First-principles data

[RPBE on r2SCAN geometries] niobium disilicide (P6_222), nickel diffusion by exchange with a vacancy, substitutional on the Nb site, paired with V_Nb (remark: not checked against measurements): solute-vacancy binding energy (positive if they attract) = 0.15 eV
[optB86b-vdW on r2SCAN geometries] hafnium diboride (P6/mmm), aluminum diffusion by exchange with a vacancy, substitutional on the Hf site, paired with V_Hf (remark: not checked against measurements; may not be converged with the cell's size): solute-vacancy binding energy (positive if they attract) = -0.01 eV
[PBEsol on r2SCAN geometries] RhAl (Pm-3m), La migration by the vacancy mechanism, on Al's site, paired with a vacancy of Al (remark: not checked against measurements): solute-vacancy binding energy (positive if they attract) = 0.44 eV
[RPBE on r2SCAN geometries] OsAl (Pm-3m), antimony diffusion by exchange with a vacancy, substitutional on the Os site, paired with V_Os (remark: not checked against measurements): solute-vacancy binding energy (positive if they attract) = 0.30 eV